Simulation summary

r2SCAN on HSE06 geometries gives a defect pair of a nitrogen vacancy and a sulfur-on-nitrogen substitution in BN [F4̄3m, cubic] (charge +1, spin 1/2, about Cs symmetry, nucleus: B with 3 N at 1.54 to 1.66 Å and 1 B at 2.00 Å, 2.71 Å from the atom with the most spin) (remark: a lower, rearranged state exists; in a test radical the isotropic part was over 25% off the all-electron value) a ¹¹B isotropic HFCC of 70.7 MHz and a dipolar hyperfine coupling T of ¹¹B (A∥ = a_iso + 2T) of 9.98 MHz.